{"compound": "BaHPd", "space_group": "Cmcm", "method": "r²SCAN", "net magnetization [μ_B/atom]": 0.00}
{"compound": "KBr", "space_group": "P42/mmc", "method": "r²SCAN+U ΔSCF estimate", "estimated depth of the Eu²⁺ 5d level below the conduction band minimum [eV]": 2.01}
{"compound": "AcAuTl", "space_group": "F-43m", "system": "(111) slab", "method": "r²SCAN", "γ_surf [J/m^2]": 0.75}
{"compound": "barium cyanamide", "space_group": "Pa-3", "method": "r²SCAN+rVV10", "calculated smallest direct gap [eV]": 4.54}